Computed values

According to transition-state theory on HSE06-D3(BJ)//r²SCAN+rVV10, the reaction [C2H5O]* + MoCl5 → Cl* + [C2H5O]MoCl4 at a full inhibitor layer of ethanol (bound by EtOH + OH* → C2H5O* + H2O; 5.9 per nm²), less one molecule per cell, on a-HfO2 with a surface OH coverage of 6.7 per nm² (1.19 nm² cell, gas at 10 Pa) (remark: not checked against measurements; a structure isn't fully relaxed; from a constrained structure, not a true saddle; in the adsorbed product the ligand only bridges to the surface; its electronic state is in doubt; one patch of a glass that a learned potential made; the separated products may be too high; the top may be a constrained point on the way into the layer; with estimated vibrations) has a log10 of the net rate per site in s⁻¹ at 250 °C, ignoring competing reactions of -0.1, a log10 of the net rate per site in s⁻¹ at 400 °C, ignoring competing reactions of -0.6 and a log10 of the net rate per site in s⁻¹ at 550 °C, ignoring competing reactions of -0.8.
According to transition-state theory on r²SCAN+rVV10, the reaction O-H* + Si2Cl6 → O-Si(SiCl3)Cl2* + HCl on amorphous SiO2 with 4.1 OH per nm² (1.45 nm² cell, gas at 10 Pa) (remark: this method missed its lab check on sticking probabilities; one patch of a glass that a learned potential made; the saddle may be that of another motion; the slab has a lower form) has a log10 of the net rate per site in s⁻¹ at 150 °C, ignoring competing reactions of -2.6, a log10 of the net rate per site in s⁻¹ at 250 °C, ignoring competing reactions of -2.5, a log10 of the net rate per site in s⁻¹ at 350 °C, ignoring competing reactions of -2.3 and a log10 of the net rate per site in s⁻¹ at 450 °C, ignoring competing reactions of -2.2.
At the transition-state theory on optB88-vdW//r²SCAN+rVV10 level, the reaction aniline → C6H7N(H)* (in which the surface's O-H bond parts, with what it took from the surface in brackets) on Mo native oxide, modeled as a-MoO3 with 4.1 OH/nm² (1.46 nm² cell, gas at 10 Pa) (remark: r2SCAN+rVV10 missed its lab check on sticking probabilities; an electron probably moves on adsorption; no saddle was found; one patch of a glass that a learned potential made; the adsorbed molecule is an ion; the product can fall back, so it assumes a further step that takes 1 s) shows a log10 of the net rate per site in s⁻¹ at 150 °C, ignoring competing reactions of 0.1, a log10 of the net rate per site in s⁻¹ at 250 °C, ignoring competing reactions of -2.6, a log10 of the net rate per site in s⁻¹ at 350 °C, ignoring competing reactions of -4.4 and a log10 of the net rate per site in s⁻¹ at 450 °C, ignoring competing reactions of -5.8.
According to transition-state theory on optB88-vdW//r²SCAN+rVV10, the reaction HfCp(NMe2)3 → Hf(C5H5)(NMe2)2* + NMe2* (HfCp(NMe2)3 = (cyclopentadienyl)tris(dimethylamido)hafnium) on clean Cu(111) (0.88 nm² cell, gas at 10 Pa) (remark: r2SCAN+rVV10 missed its lab check on sticking probabilities; crowded by its periodic images; the product can fall back, so it assumes a further step that takes 1 s) has a log10 of the net rate per site in s⁻¹ at 150 °C, ignoring competing reactions of -6.1, a log10 of the net rate per site in s⁻¹ at 250 °C, ignoring competing reactions of -8.3, a log10 of the net rate per site in s⁻¹ at 350 °C, ignoring competing reactions of -9.7 and a log10 of the net rate per site in s⁻¹ at 450 °C, ignoring competing reactions of -10.7.